We ran rev-vdW-DF2 on Ta(CO)2 adspecies on the Al termination of Al3Ta(110) and found that its net Bader charge of the adsorbate is -0.54 e, its work function shift on adsorption at 1 adsorbate per 1.4 nm² is 0.69 eV and its ω_max of the adsorbate (harmonic) is 1899 cm^-1.
We ran r²SCAN+rVV10 on atomic H adsorbed on Ru(0001), with a quarter layer of O in hcp hollows (2×2) (surface concentration 0.99E14 cm-2) and found that its net Bader charge of the adsorbate is -0.24 e, its adsorption-induced work function change is 0.03 eV and its absolute value of the Hirshfeld magnetic moment on the adsorbate is 0.00 μ_B.
When BBr2 adsorbed on W(110) is calculated with rev-vdW-DF2 (remark: some starts fell apart, so it may be short-lived), the net Bader charge of the adsorbate is -0.85 e, the work function shift on adsorption at 1 adsorbate per 1.14 nm² is -0.27 eV and the ω_max of the adsorbate (harmonic) is 567 cm^-1.
When CH3C(CH2)CH3 adsorbed on Al-terminated RuAl(100) precovered with 1.9 tmm per nm² (1.07 nm² cell, tmm: trimethylenemethane) is calculated with rev-vdW-DF2, the net Bader charge of the adsorbate is -1.42 e, the work function change upon adsorption, ΔΦ is 0.35 eV and the ω_max of the adsorbate (harmonic) is 2969 cm^-1.